Simulation summary

PET-OMat-S (machine-learned potential) run on LaTlSeTe (space group R3m, no. 160) finished: atomic volume = 35.6 Å^3/atom
SevenNet-l3i5 (machine-learned potential) run on KTlInF7 (space group Immm, no. 71), ordering with Imm2 symmetry, 100% of pairs unlike finished: ΔHf = -2.37 eV per atom
HISS run on PdSe (space group R-3m, no. 166), using the PtSe cell parameters finished: calculated electronic band gap = 0.00 eV [experiment: unstrained PdSe (P42/m): band gap 0.2 eV (thermal gap)]
MACE-MPA-0 (machine-learned potential) run on Ru2Ge (space group P-62m, no. 189) finished: elastic stiffness constant C44 = 109.3 GPa, Voigt-Reuss-Hill Poisson ratio ν_VRH = 0.360, vL (polycrystal) = 5.552 km/s, transverse sound velocity vt of the polycrystalline aggregate = 2.594 km/s, Debye temperature ΘD from the average sound velocity = 355.4 K
SevenNet-0 (machine-learned potential) run on Mn3Pt12Cu (space group P4/mmm, no. 123) (remark: without LO-TO splitting) finished: highest-frequency Γ mode without LO–TO splitting = 182 1/cm
GGA-PBEsol run on PdFe8Pt3 (space group P2/m) finished: D(E) averaged from about 0.4 eV below to about 0.4 eV above EF = 1.055 states/eV per atom, spin polarisation of the electronic states near the Fermi level = -33.77 %, isotropic shear modulus μ (Hill approximation) = 63.56 GPa, Young's modulus E in the Hill approximation = 172.1 GPa, largest on-site spin moment = 2.807 μB, Voigt-Reuss-Hill Poisson ratio ν_VRH = 0.353
MS-B86bl run on CuGeSiP3 (space group Cm, no. 8), under biaxial strain of -2.25% in the (100) plane finished: D(E) averaged from about 0.4 eV below to about 0.4 eV above EF = 0.160 states/eV per atom
HSE run on InAl5As5Sb (space group Cm, no. 8), uniaxial [010] strain of +1.6% finished: calculated electronic band gap = 1.74 eV